Calculated properties

With G0W0@ωB97X-D3(BJ)//ωB97X-D3(BJ), we obtain for gaseous HfClBr3 (name: tribromochlorohafnium) (remark: not checked against measurements) a binding energy of occupied level 1 counted down from the HOMO, degenerate levels counted once of 11.2 eV, a binding energy of occupied level 2 counted down from the HOMO, degenerate levels counted once of 11.9 eV, a binding energy of occupied level 3 counted down from the HOMO, degenerate levels counted once of 12.5 eV, a binding energy of occupied level 4 counted down from the HOMO, degenerate levels counted once of 12.8 eV, a binding energy of occupied level 5 counted down from the HOMO, degenerate levels counted once of 13.0 eV and a binding energy of occupied level 6 counted down from the HOMO, degenerate levels counted once of 13.9 eV.
With G0W0@ωB97X-D3(BJ)//ωB97X-D3(BJ), we obtain for gaseous PH(iPr) (name: hydrido(isopropyl)phosphorus) (remark: not checked against measurements) a binding energy of occupied level 1 counted down from the HOMO, degenerate levels counted once of 8.8 eV, a binding energy of occupied level 2 counted down from the HOMO, degenerate levels counted once of 9.9 eV, a binding energy of occupied level 3 counted down from the HOMO, degenerate levels counted once of 10.3 eV, a binding energy of occupied level 4 counted down from the HOMO, degenerate levels counted once of 11.9 eV, a binding energy of occupied level 5 counted down from the HOMO, degenerate levels counted once of 12.6 eV and a binding energy of occupied level 6 counted down from the HOMO, degenerate levels counted once of 12.9 eV.
With G0W0@ωB97X-D3(BJ)//ωB97X-D3(BJ), we obtain for gaseous InMe(SH) (name: methyl(sulfanyl)indium) (remark: not checked against measurements) a binding energy of occupied level 1 counted down from the HOMO, degenerate levels counted once of 7.6 eV, a binding energy of occupied level 2 counted down from the HOMO, degenerate levels counted once of 9.4 eV, a binding energy of occupied level 3 counted down from the HOMO, degenerate levels counted once of 9.6 eV, a binding energy of occupied level 4 counted down from the HOMO, degenerate levels counted once of 10.2 eV, a binding energy of occupied level 5 counted down from the HOMO, degenerate levels counted once of 12.0 eV and a binding energy of occupied level 6 counted down from the HOMO, degenerate levels counted once of 12.6 eV.
With G0W0@ωB97X-D3(BJ)//ωB97X-D3(BJ), we obtain for gaseous VH3 (name: vanadium trihydride) (remark: not checked against measurements) a binding energy of occupied level 1 counted down from the HOMO, degenerate levels counted once of 10.0 eV, a binding energy of occupied level 2 counted down from the HOMO, degenerate levels counted once of 10.7 eV, a binding energy of occupied level 3 counted down from the HOMO, degenerate levels counted once of 10.9 eV, a binding energy of occupied level 4 counted down from the HOMO, degenerate levels counted once of 11.9 eV and a binding energy of occupied level 5 counted down from the HOMO, degenerate levels counted once of 12.0 eV.
Calculations on gaseous GeHF (name: fluorogermylene) with G0W0@ωB97X-D3(BJ)//ωB97X-D3(BJ) yield a binding energy of occupied level 1 counted down from the HOMO, degenerate levels counted once of 10.0 eV, a binding energy of occupied level 2 counted down from the HOMO, degenerate levels counted once of 14.1 eV, a binding energy of occupied level 3 counted down from the HOMO, degenerate levels counted once of 14.6 eV, a binding energy of occupied level 4 counted down from the HOMO, degenerate levels counted once of 14.9 eV and a binding energy of occupied level 5 counted down from the HOMO, degenerate levels counted once of 18.2 eV.
Calculations on gaseous SiH2(NCO) (name: dihydrido(isocyanato)silicon) with G0W0@ωB97X-D3(BJ)//ωB97X-D3(BJ) (remark: not checked against measurements) yield a binding energy of occupied level 1 counted down from the HOMO, degenerate levels counted once of 8.8 eV, a binding energy of occupied level 2 counted down from the HOMO, degenerate levels counted once of 11.4 eV, a binding energy of occupied level 3 counted down from the HOMO, degenerate levels counted once of 11.9 eV, a binding energy of occupied level 4 counted down from the HOMO, degenerate levels counted once of 12.4 eV, a binding energy of occupied level 5 counted down from the HOMO, degenerate levels counted once of 13.6 eV and a binding energy of occupied level 6 counted down from the HOMO, degenerate levels counted once of 15.4 eV.
Calculations on gaseous IF4 (name: iodine tetrafluoride) with G0W0@ωB97X-D3(BJ)//ωB97X-D3(BJ) (remark: not checked against measurements) yield a binding energy of occupied level 1 counted down from the HOMO, degenerate levels counted once of 11.6 eV, a binding energy of occupied level 2 counted down from the HOMO, degenerate levels counted once of 13.1 eV, a binding energy of occupied level 3 counted down from the HOMO, degenerate levels counted once of 13.4 eV, a binding energy of occupied level 4 counted down from the HOMO, degenerate levels counted once of 15.0 eV, a binding energy of occupied level 5 counted down from the HOMO, degenerate levels counted once of 15.3 eV and a binding energy of occupied level 6 counted down from the HOMO, degenerate levels counted once of 15.7 eV.
With G0W0@ωB97X-D3(BJ)//ωB97X-D3(BJ), we obtain for gaseous LuCl3 (name: lutetium trichloride) (remark: not checked against measurements) a binding energy of occupied level 1 counted down from the HOMO, degenerate levels counted once of 11.7 eV, a binding energy of occupied level 2 counted down from the HOMO, degenerate levels counted once of 12.2 eV, a binding energy of occupied level 3 counted down from the HOMO, degenerate levels counted once of 12.8 eV, a binding energy of occupied level 4 counted down from the HOMO, degenerate levels counted once of 13.4 eV, a binding energy of occupied level 5 counted down from the HOMO, degenerate levels counted once of 17.7 eV and a binding energy of occupied level 6 counted down from the HOMO, degenerate levels counted once of 24.3 eV.